| Formula | Space group | System | Theory | Work function φ [eV] |
|---|---|---|---|---|
| MoCoGe4(110) surface | Pmc21 | slab thickness = 9.5 Å | r²SCAN+rVV10 | 4.83 |
| Zn2Ga2Al3 | C2/m | (100) surface, 17.1 Å film | PBEsol | 4.24 |